Fm-3m Pt(100) on Fm-3m TbAs(100) by r2SCAN+rVV10 => work of interfacial separation 3.12 J/m², shortest interfacial contact distance 2.42 Å, work function difference (Pt minus TbAs) 1.87 eV
AgAuF4(112)/TlErS2(0001) interface by r2SCAN+rVV10 => work of interfacial separation 0.489 J/m², shortest interfacial contact distance 2.83 Å, interface dipole potential 1.97 eV
YScO3(110) covered by Ta2O5(100) by r2SCAN+rVV10 with HSE06 band edges => Ev(Ta2O5) - Ev(YScO3) -0.849 eV, Ec(Ta2O5) - Ec(YScO3) -2.47 eV
FeAs2(101)/SrO(100) interface by r2SCAN+rVV10 => work of interfacial separation 0.759 J/m², shortest interfacial contact distance 2.00 Å, interface dipole potential 3.03 eV
Nb3Te4(10-10)/Cu(110) interface, fit 4 by r2SCAN+rVV10 => work of interfacial separation 1.82 J/m², shortest interfacial contact distance 2.49 Å, work function difference (Nb3Te4 minus Cu) -0.773 eV
bilayer with MgBr2 on top of ZrS3 by HSE06 with r2SCAN's spin-orbit shift => calculated bandgap of ZrS3 2.01 eV, calculated bandgap of MgBr2 5.90 eV
Pt(111) on lithium metasilicate-structured Li2SiO3(100) by r2SCAN+rVV10 => interfacial distance 2.47 Å
HfSe2 on ZrSeS by r2SCAN+rVV10 with HSE06 band edges (remark: this method failed a lab check: barrier for holes) => Ev(ZrSeS) - Ev(HfSe2) -0.357 eV